Computed values

crystal  space group  functional  conduction-band effective mass [mₑ]
Fr2NaAmCl6  Fm-3m  r²SCAN+rVV10  8.00
CuP3O9  Cc  r2SCAN meta-GGA  8.60
YSiSe3  P21/c  r2SCAN meta-GGA  1.90
Rb2LiLuF6  Fm-3m  r2SCAN meta-GGA  0.51
monoclinic lanthanum phosphate  -  r2SCAN meta-GGA  34.00
RbTl2I3  I4/mmm  r²SCAN+rVV10  0.42
Sn(NH2)2F2  C2/m  r²SCAN+rVV10  0.41
SrSb2F12  P-1  r²SCAN+rVV10  0.77